Relaxed structures from a DFT study of Te on Sb's site at the Sb core of the 90° Shockley partial in AlSb (F-43m)

They can include metastable forms and reference structures, such as a clean host or a free molecule. Learned potentials proposed many of the starting structures, and made any amorphous part.

The defect in the dipole's cell (Al288Sb287Te, charge -2, net moment 1 μB), relaxed in r2SCAN:
576
Lattice="21.3824 -21.4636 0.0156 23.9224 21.4636 -0.0279 0 0 17.4789" pbc="T T T"
Sb 22.254 -18.341 0.045
Al 24.748 -17.44 0.036
Sb 24.633 -14.764 0.02
Sb 17.07 -14.75 0.034
Al 19.597 -13.854 0.03
Al 27.119 -13.83 0.007
Sb 11.959 -11.184 0.032
Sb 19.561 -11.171 0.019
Al 14.496 -10.266 0.008
Al 22.087 -10.28 0.011
Sb 22.122 -7.599 0.006
Al 32.087 -6.816 -0.003
Al 9.371 -6.672 0.028
Al 17.09 -6.69 0.005
Sb 9.278 -3.992 0.032
Al 4.177 -3.126 0.036
Al 19.788 -3.122 -0.003
Te 34.335 -0.696 0.013
Sb 8.312 3.119 -0.007
Sb 23.032 3.13 -0.011
Sb 38.59 3.079 0.046
Al 33.328 3.898 0.039
Al 41.105 4.028 0.03
Al 18.131 4.093 -0.005
Sb 33.342 6.616 0.014
Sb 18.203 6.748 -0.004
Sb 25.693 6.711 -0.007
Al 20.704 7.632 -0.008
Al 28.235 7.589 -0.002
Al 35.882 7.563 0.017
Sb 20.721 10.3 0.001
Sb 28.269 10.273 0.002
Al 15.714 11.145 0.007
Al 23.229 11.193 -0.002
Al 30.804 11.165 0.014
Sb 15.68 13.804 0.036
Sb 23.185 13.866 0.006
Sb 30.772 13.853 0.006
Al 18.157 14.749 0.016
Al 25.697 14.758 0.004
Sb 25.586 17.432 0.008
Al 20.518 18.342 0.022
Sb 39.428 -4.048 0.058
Al 34.597 -3.333 0.071
Sb 3.811 -0.457 0.125
Sb 41.558 -0.453 0.058
Al 8.666 0.429 0.075
Al 1.266 0.453 0.075
Al 38.974 0.39 0.187
Al 15.097 0.679 0.318
Al 12.736 0.666 1.406
Sb 13.321 -3.893 2.026
Al 13.259 -6.599 2.125
Sb 31.372 -0.495 2.129
Al 26.483 0.457 2.098
Sb 11.945 3.175 2.06
Al 14.39 4.156 2.146
Al 9.479 7.636 2.118
Sb 18.491 -18.327 2.235
Al 20.998 -17.426 2.228
Sb 20.874 -14.749 2.211
Sb 28.37 -14.725 2.174
Al 15.759 -13.89 2.219
Al 23.385 -13.858 2.203
Sb 15.751 -11.185 2.202
Sb 23.341 -11.182 2.193
Sb 30.831 -11.177 2.158
Al 18.29 -10.278 2.205
Al 25.848 -10.278 2.188
Al 33.351 -10.349 2.17
Al 10.697 -10.241 2.219
Sb 33.335 -7.705 2.165
Sb 18.329 -7.588 2.206
Sb 25.873 -7.606 2.181
Sb 10.707 -7.525 2.209
Al 35.811 -6.774 2.232
Al 20.872 -6.699 2.193
Al 28.386 -6.721 2.168
Sb 5.497 -4.001 2.227
Sb 21.007 -4.018 2.194
Sb 28.487 -4.046 2.16
Al 31 -3.163 2.163
Al 15.966 -3.065 2.161
Al 23.553 -3.109 2.172
Al 38.228 -3.046 2.245
Sb 23.912 -0.443 2.16
Al 19.04 0.451 2.21
Al 42.805 0.463 2.214
Sb 34.592 2.973 2.243
Sb 4.614 3.113 2.203
Sb 19.299 3.126 2.18
Sb 26.847 3.124 2.156
Al 37.224 3.882 2.226
Al 21.809 4.037 2.178
Al 29.438 3.973 2.157
Al 7.072 4.076 2.152
Sb 37.144 6.607 2.201
Sb 21.926 6.714 2.179
Sb 29.515 6.67 2.172
Sb 14.455 6.797 2.175
Al 32.076 7.539 2.208
Al 16.965 7.624 2.18
Al 24.444 7.616 2.178
Sb 16.971 10.28 2.188
Sb 24.482 10.295 2.185
Sb 32.097 10.254 2.195
Al 19.465 11.187 2.185
Al 27.006 11.19 2.186
Sb 19.417 13.853 2.193
Sb 26.979 13.872 2.192
Al 21.913 14.755 2.19
Al 29.505 14.779 2.195
Sb 21.794 17.423 2.195
Al 24.284 18.329 2.189
Sb 23.949 21.001 2.203
Sb 35.799 -4.113 2.29
Al 8.021 -3.045 2.257
Sb 37.588 -0.464 2.301
Sb 16.548 -0.446 2.253
Al 5.119 0.458 2.283
Sb 7.72 -0.37 2.429
Al 33.99 0.342 2.44
Sb 12.774 -0.404 3.938
Al 29.58 -10.325 4.348
Sb 14.503 -7.521 4.347
Al 32.091 -6.883 4.349
Sb 32.09 -4.253 4.322
Al 27.293 -3.128 4.341
Al 12.164 -3.001 4.27
Sb 27.601 -0.46 4.322
Al 30.127 0.42 4.267
Al 39.067 0.413 4.297
Sb 15.557 3.116 4.309
Al 25.589 4.032 4.343
Al 10.744 4.12 4.271
Sb 10.727 6.776 4.29
Sb 22.257 -18.338 4.413
Al 24.755 -17.437 4.404
Sb 17.08 -14.751 4.398
Sb 24.631 -14.764 4.388
Al 19.603 -13.856 4.395
Al 27.129 -13.867 4.374
Sb 11.96 -11.193 4.398
Sb 19.567 -11.176 4.384
Sb 27.076 -11.2 4.368
Al 22.091 -10.285 4.377
Al 14.485 -10.234 4.376
Sb 29.571 -7.673 4.351
Sb 22.125 -7.607 4.371
Al 17.066 -6.657 4.388
Al 24.644 -6.701 4.363
Al 9.452 -6.549 4.399
Sb 39.458 -4.052 4.398
Sb 17.164 -3.967 4.394
Sb 24.769 -4.026 4.354
Sb 9.484 -3.815 4.406
Al 4.145 -3.135 4.4
Al 19.755 -3.102 4.375
Sb 3.783 -0.463 4.401
Sb 41.624 -0.451 4.402
Sb 20.145 -0.44 4.445
Al 15.274 0.429 4.41
Al 1.251 0.455 4.4
Al 22.702 0.462 4.375
Sb 23.045 3.13 4.357
Sb 30.679 3.067 4.368
Sb 38.601 3.088 4.402
Sb 8.25 3.255 4.368
Al 33.321 3.871 4.436
Al 18.058 4.018 4.357
Al 41.112 4.031 4.385
Sb 33.337 6.597 4.407
Sb 18.17 6.693 4.362
Sb 25.708 6.715 4.355
Al 13.221 7.649 4.357
Al 20.675 7.601 4.362
Al 28.25 7.605 4.351
Al 35.879 7.553 4.384
Sb 13.212 10.295 4.358
Sb 20.705 10.275 4.367
Sb 28.295 10.298 4.363
Al 15.721 11.151 4.369
Al 23.213 11.179 4.369
Al 30.834 11.211 4.371
Sb 15.694 13.802 4.382
Sb 23.171 13.853 4.375
Sb 30.84 13.92 4.37
Al 18.17 14.748 4.379
Al 25.681 14.749 4.374
Sb 25.561 17.423 4.377
Al 20.544 18.34 4.385
Al 34.53 -3.319 4.498
Al 8.833 0.665 4.71
Sb 34.115 -0.695 4.938
Al 11.192 0.655 5.791
Sb 31.454 -0.662 6.293
Sb 11.92 3.169 6.438
Sb 30.832 -11.183 6.531
Al 25.842 -10.288 6.55
Sb 25.861 -7.618 6.548
Al 28.375 -6.749 6.537
Sb 28.452 -4.084 6.528
Sb 21.016 -4.026 6.545
Sb 13.311 -3.89 6.544
Al 30.971 -3.277 6.496
Al 23.558 -3.115 6.54
Sb 23.918 -0.451 6.548
Al 26.442 0.478 6.514
Sb 19.272 3.117 6.546
Sb 26.826 3.14 6.535
Al 14.412 4.045 6.508
Al 21.797 4.022 6.537
Al 29.398 4.021 6.523
Sb 14.442 6.712 6.523
Sb 21.92 6.703 6.544
Sb 29.5 6.705 6.544
Al 9.485 7.623 6.491
Al 16.943 7.601 6.544
Al 24.442 7.602 6.54
Sb 24.478 10.281 6.549
Al 27.003 11.172 6.548
Sb 18.474 -18.33 6.607
Al 20.988 -17.434 6.599
Sb 20.867 -14.755 6.584
Sb 28.366 -14.72 6.575
Al 23.38 -13.866 6.575
Al 15.8 -13.846 6.579
Sb 15.769 -11.154 6.558
Sb 23.334 -11.188 6.565
Al 18.306 -10.27 6.567
Al 33.341 -10.324 6.557
Al 10.697 -10.245 6.58
Sb 33.333 -7.679 6.557
Sb 18.343 -7.588 6.556
Sb 10.706 -7.53 6.58
Al 35.84 -6.831 6.596
Al 20.882 -6.701 6.555
Al 13.255 -6.599 6.553
Sb 35.811 -4.19 6.634
Sb 5.469 -4.035 6.573
Al 7.981 -3.068 6.571
Al 38.224 -3.143 6.582
Al 15.922 -3.033 6.602
Sb 37.985 -0.462 6.555
Al 4.899 0.446 6.626
Al 18.827 0.458 6.615
Al 42.825 0.465 6.588
Sb 4.606 3.123 6.578
Sb 34.757 3.075 6.635
Al 37.304 4.001 6.59
Al 7.074 4.083 6.58
Sb 37.198 6.692 6.571
Al 32.06 7.568 6.567
Sb 16.96 10.264 6.553
Sb 32.09 10.274 6.559
Al 19.459 11.171 6.552
Sb 19.419 13.838 6.557
Sb 26.967 13.852 6.553
Al 21.913 14.755 6.562
Al 29.491 14.752 6.55
Sb 21.802 17.427 6.57
Al 24.293 18.336 6.569
Sb 23.995 21.016 6.584
Sb 7.386 -0.447 6.665
Sb 16.218 -0.361 6.769
Al 35.486 0.479 6.869
Sb 11.154 -0.432 8.304
Al 30.33 0.439 8.539
Al 11.793 -3.031 8.633
Sb 27.733 -0.451 8.636
Al 10.754 4.104 8.635
Al 27.122 -13.824 8.746
Sb 27.083 -11.163 8.738
Al 14.496 -10.265 8.747
Al 29.595 -10.296 8.716
Sb 14.536 -7.57 8.715
Sb 22.121 -7.599 8.745
Sb 29.602 -7.636 8.722
Al 32.113 -6.784 8.736
Al 17.089 -6.69 8.744
Al 24.645 -6.699 8.734
Sb 32.152 -4.128 8.717
Sb 17.22 -4.012 8.736
Sb 24.774 -4.02 8.727
Al 19.785 -3.122 8.735
Al 27.303 -3.112 8.707
Sb 20.16 -0.46 8.73
Al 22.687 0.466 8.713
Sb 8.311 3.118 8.733
Sb 23.03 3.133 8.727
Sb 30.702 3.1 8.68
Sb 15.641 3.266 8.728
Al 25.573 4.036 8.721
Al 18.131 4.095 8.733
Sb 25.692 6.713 8.731
Sb 10.717 6.757 8.674
Sb 18.202 6.751 8.731
Al 13.223 7.607 8.706
Al 20.703 7.632 8.731
Al 28.233 7.594 8.734
Sb 13.216 10.256 8.709
Sb 20.72 10.3 8.738
Sb 28.267 10.277 8.74
Al 15.719 11.133 8.745
Al 23.229 11.191 8.737
Al 30.804 11.164 8.749
Sb 23.184 13.864 8.745
Sb 30.772 13.853 8.743
Al 18.17 14.722 8.742
Al 25.697 14.756 8.743
Sb 25.586 17.431 8.749
Sb 22.255 -18.34 8.786
Al 24.75 -17.438 8.776
Sb 24.636 -14.761 8.76
Sb 17.071 -14.75 8.773
Al 19.598 -13.854 8.769
Sb 11.959 -11.182 8.771
Sb 19.561 -11.171 8.758
Al 22.087 -10.28 8.75
Al 9.37 -6.672 8.767
Sb 39.452 -4.081 8.762
Sb 9.277 -3.992 8.771
Al 34.654 -3.289 8.84
Al 4.178 -3.127 8.776
Sb 41.629 -0.459 8.777
Al 8.664 0.428 8.816
Al 39.079 0.397 8.812
Al 1.27 0.454 8.82
Sb 38.591 3.072 8.782
Al 33.321 3.928 8.77
Al 41.106 4.029 8.769
Sb 33.334 6.638 8.751
Al 35.88 7.566 8.753
Sb 15.69 13.786 8.774
Al 20.534 18.329 8.755
Sb 3.813 -0.458 8.867
Al 15.098 0.678 9.057
Sb 35.085 -0.702 9.198
Al 12.736 0.664 10.146
Sb 13.322 -3.892 10.765
Sb 31.271 -0.502 10.801
Al 26.465 0.463 10.831
Sb 11.946 3.174 10.8
Sb 28.368 -14.727 10.913
Al 23.385 -13.859 10.942
Sb 15.748 -11.189 10.941
Sb 23.34 -11.182 10.932
Sb 30.828 -11.181 10.897
Al 33.349 -10.358 10.907
Al 18.287 -10.281 10.944
Al 25.848 -10.279 10.926
Sb 33.336 -7.716 10.902
Sb 18.327 -7.59 10.945
Sb 25.871 -7.607 10.918
Sb 10.707 -7.523 10.948
Al 20.869 -6.701 10.931
Al 28.384 -6.724 10.903
Al 13.26 -6.598 10.865
Sb 21.004 -4.019 10.932
Sb 28.478 -4.049 10.894
Al 30.992 -3.18 10.891
Al 15.967 -3.064 10.901
Al 23.548 -3.11 10.909
Sb 37.759 -0.555 10.916
Sb 23.9 -0.442 10.897
Sb 4.613 3.112 10.944
Sb 19.299 3.128 10.919
Sb 26.841 3.127 10.895
Al 21.809 4.038 10.919
Al 29.428 3.985 10.894
Al 7.071 4.074 10.892
Al 14.39 4.154 10.885
Sb 37.138 6.599 10.936
Sb 21.925 6.716 10.92
Sb 29.511 6.679 10.911
Sb 14.456 6.795 10.915
Al 9.478 7.632 10.857
Al 16.967 7.62 10.921
Al 24.444 7.616 10.919
Al 32.07 7.552 10.948
Sb 16.973 10.274 10.93
Sb 24.481 10.295 10.926
Sb 32.094 10.263 10.935
Al 19.466 11.182 10.927
Al 27.006 11.189 10.927
Sb 19.419 13.848 10.934
Sb 26.977 13.871 10.933
Al 21.915 14.75 10.932
Al 29.504 14.777 10.935
Sb 21.796 17.419 10.937
Al 24.285 18.327 10.932
Sb 18.49 -18.328 10.973
Al 20.998 -17.427 10.968
Sb 20.874 -14.751 10.951
Al 15.754 -13.896 10.956
Al 10.697 -10.239 10.958
Al 35.827 -6.834 10.99
Sb 35.804 -4.193 11.044
Sb 5.495 -4.002 10.969
Al 38.244 -3.169 10.958
Al 8.02 -3.046 10.998
Sb 16.55 -0.445 10.993
Al 5.116 0.456 11.027
Al 19.042 0.452 10.951
Al 42.809 0.464 10.962
Sb 34.543 3.015 10.996
Al 37.2 3.869 10.956
Sb 23.95 21 10.951
Sb 7.717 -0.371 11.17
Al 33.76 0.425 11.155
Sb 12.776 -0.404 12.678
Al 12.165 -3.001 13.01
Al 30.091 0.437 12.968
Sb 15.558 3.116 13.05
Al 10.743 4.118 13.011
Sb 10.726 6.773 13.029
Al 24.755 -17.438 13.144
Sb 17.073 -14.758 13.137
Sb 24.63 -14.766 13.127
Al 19.599 -13.861 13.133
Al 27.128 -13.868 13.113
Sb 11.96 -11.191 13.136
Sb 19.564 -11.18 13.123
Sb 27.074 -11.202 13.107
Al 22.088 -10.288 13.116
Al 29.578 -10.328 13.087
Al 14.486 -10.234 13.115
Sb 29.566 -7.675 13.087
Sb 22.122 -7.609 13.109
Sb 14.504 -7.521 13.086
Al 32.087 -6.891 13.081
Al 17.067 -6.657 13.127
Al 24.64 -6.703 13.1
Al 9.453 -6.549 13.139
Sb 32.085 -4.26 13.053
Sb 17.165 -3.967 13.134
Sb 24.764 -4.028 13.091
Sb 9.485 -3.816 13.146
Al 4.143 -3.136 13.142
Al 19.756 -3.102 13.115
Al 27.286 -3.129 13.076
Sb 3.776 -0.464 13.146
Sb 27.576 -0.458 13.057
Sb 41.592 -0.455 13.136
Al 39.026 0.428 13.083
Al 22.705 0.461 13.12
Sb 23.046 3.13 13.098
Sb 30.67 3.076 13.103
Sb 38.584 3.095 13.135
Sb 8.25 3.254 13.107
Al 18.059 4.017 13.098
Al 25.589 4.031 13.086
Al 41.109 4.023 13.123
Sb 18.171 6.692 13.105
Sb 25.708 6.714 13.096
Al 13.22 7.645 13.096
Al 20.675 7.603 13.105
Al 28.25 7.604 13.096
Al 35.878 7.555 13.122
Sb 13.211 10.29 13.096
Sb 20.703 10.277 13.113
Sb 28.295 10.297 13.105
Al 15.725 11.129 13.12
Al 23.212 11.179 13.112
Al 30.833 11.212 13.114
Sb 15.703 13.776 13.144
Sb 23.169 13.854 13.12
Sb 30.84 13.92 13.112
Al 18.174 14.732 13.127
Al 25.68 14.748 13.116
Sb 25.558 17.423 13.121
Al 20.544 18.337 13.126
Sb 22.256 -18.339 13.154
Sb 39.462 -4.068 13.152
Al 34.521 -3.312 13.206
Sb 20.148 -0.44 13.187
Al 15.275 0.429 13.15
Al 1.241 0.453 13.152
Al 33.303 3.91 13.186
Sb 33.328 6.624 13.156
Al 8.834 0.664 13.45
Sb 34.031 -0.685 13.589
Al 11.193 0.655 14.53
Sb 31.399 -0.668 14.992
Al 30.961 -3.295 15.227
Sb 11.921 3.17 15.178
Al 14.412 4.045 15.248
Al 9.484 7.621 15.23
Sb 18.469 -18.333 15.346
Al 20.984 -17.438 15.338
Sb 20.863 -14.758 15.323
Sb 28.366 -14.721 15.314
Al 23.377 -13.869 15.314
Al 15.8 -13.847 15.32
Sb 15.769 -11.155 15.297
Sb 23.33 -11.191 15.304
Sb 30.83 -11.185 15.27
Al 18.306 -10.271 15.306
Al 25.838 -10.292 15.289
Al 33.34 -10.327 15.294
Al 10.698 -10.246 15.321
Sb 33.324 -7.682 15.294
Sb 18.344 -7.589 15.296
Sb 25.854 -7.621 15.285
Sb 10.707 -7.53 15.319
Al 28.367 -6.753 15.273
Al 35.828 -6.826 15.335
Al 20.883 -6.702 15.294
Al 13.255 -6.6 15.292
Sb 28.44 -4.088 15.263
Sb 5.469 -4.035 15.313
Sb 21.018 -4.026 15.285
Sb 13.312 -3.89 15.284
Al 38.218 -3.156 15.332
Al 7.981 -3.069 15.311
Al 23.561 -3.116 15.282
Al 15.923 -3.033 15.342
Sb 23.928 -0.452 15.294
Sb 37.971 -0.476 15.342
Al 26.455 0.474 15.271
Al 42.779 0.457 15.346
Sb 4.606 3.123 15.317
Sb 19.273 3.116 15.287
Sb 26.827 3.138 15.279
Al 21.798 4.021 15.279
Al 29.401 4.011 15.273
Al 37.301 4.005 15.337
Al 7.074 4.082 15.319
Sb 14.442 6.712 15.264
Sb 21.921 6.702 15.285
Sb 29.502 6.697 15.289
Sb 37.196 6.694 15.309
Al 16.944 7.596 15.289
Al 24.443 7.601 15.282
Al 32.057 7.573 15.321
Sb 16.963 10.259 15.305
Sb 24.478 10.28 15.291
Sb 32.089 10.277 15.305
Al 19.458 11.176 15.299
Al 27.003 11.171 15.291
Sb 19.415 13.846 15.315
Sb 26.967 13.851 15.294
Al 21.91 14.76 15.306
Al 29.491 14.752 15.291
Sb 21.793 17.433 15.318
Al 24.287 18.339 15.312
Sb 23.964 21.016 15.33
Sb 35.795 -4.176 15.355
Sb 7.388 -0.447 15.405
Al 4.901 0.445 15.366
Al 18.83 0.457 15.357
Al 35.494 0.471 15.444
Sb 34.757 3.071 15.363
Sb 16.219 -0.361 15.51
Sb 11.155 -0.432 17.042
Al 30.386 0.403 17.322
Al 11.794 -3.031 17.372
Sb 27.765 -0.456 17.388
Sb 30.712 3.076 17.425
Al 10.754 4.105 17.374
Sb 10.718 6.759 17.414
Al 13.223 7.61 17.446
Sb 13.214 10.261 17.45
Sb 27.076 -11.17 17.478
Al 29.586 -10.309 17.455
Sb 29.579 -7.653 17.461
Sb 14.536 -7.57 17.455
Al 24.646 -6.7 17.475
Sb 32.107 -4.17 17.457
Sb 17.222 -4.013 17.475
Sb 24.778 -4.02 17.469
Al 27.309 -3.112 17.452
Sb 20.165 -0.461 17.471
Al 22.693 0.463 17.457
Sb 15.641 3.266 17.468
Al 25.575 4.034 17.464
